Calculated properties

| Compound | Symmetry | Theory | Remark | Result |
|---|---|---|---|---|
| Ba2Ag6ZnSn | R-3m | DFT (r2SCAN) | - | reflectivity at 450 nm 55 %; reflectivity at 550 nm 58 %; reflectivity at 633 nm 58 %; reflectivity at 650 nm 60 % |
| VSF3 | P21/c | r2SCAN+U | - | ∂Eg/∂p 39.1 meV/GPa; calculated dE_g/d ln V -1.71 eV; calculated logarithmic volume derivative of the minimum direct bandgap -1.98 eV; volume dependence of the magnetic moment, ∂ln m/∂ln V 0.02; bulk modulus under hydrostatic loading 43.8 GPa |
| Sb2P5O16 | Pc | DFT (r2SCAN) | - | ΔE_hull 54 meV per atom; atomization energy per atom 4.96 eV atom⁻¹; density ρ 2.87 g/cm³; formation enthalpy with spin-orbit coupling -2.022 eV atom⁻¹ |
| Li4Sm3Ge4 | Immm | DFT (r2SCAN) | 4f levels left out | calculated bandgap energy 0.00 eV |
| NiGe4 | P4/mmm | r2SCAN+rVV10 | - | width of the energy range where the principal components of Re ε differ in sign 0.00 eV; average imaginary part of the interband relative permittivity (800–2500 nm) 43 |
| Zr4Fe7Si6 | Im-3m | DFT (r2SCAN) | - | modulus of elasticity in shear 96.4 GPa; elastic modulus 236 GPa; Poisson's ratio (μ) 0.22; density ρ 6.36 g/cm³; bulk modulus under hydrostatic loading 141 GPa; universal elastic anisotropy index 0.03 |
| Nd2ScCrO6 | P21/c | r2SCAN+U | - | ΔHf -3.51 eV atom⁻¹ |
| Mg3Rh2Sn2 | R-3m | DFT (r2SCAN) | - | imaginary part of the interband dielectric function at 3 eV 9.6; imaginary part of the interband dielectric function at 5 eV 8.9 |
| SrIrIn3Ga | Pmma | DFT (r2SCAN) | - | 4d-projected local density of states at the Fermi level per eV per strontium atom 0.19; 5d-projected local density of states at the Fermi level per eV per iridium atom 0.18; 5s-projected local density of states at the Fermi level per eV per indium atom 0.027; 5p-projected local density of states at the Fermi level per eV per indium atom 0.15; 4s-projected local density of states at the Fermi level per eV per gallium atom 0.019; 4p-projected local density of states at the Fermi level per eV per gallium atom 0.19 |
| Na3Bi2SbS6 | C2/m | DFT (r2SCAN) | - | b-axis hole effective mass 0.74 m_0; mh* at 26° from [101] 1.3 m_0; mh* at 15° from [10−1] 2.5 m_0 |
| Ti2Co2IrPtAl2 | P-4m2 | DFT (r2SCAN) | - | magnetic moment 0.01 Bohr magnetons per atom |
| HfZrPd4Ga2 | P-6m2 | DFT (r2SCAN) | - | CIE L* 69; CIELAB a* -4; colour coordinate b* -11; C* value in CIELAB color space 12 |